DFT results

NbTiC [#164], m/n superlattice, m = 2, n = 2 by hybrid DFT (HSE06) -> enthalpy of formation -0.70 eV per atom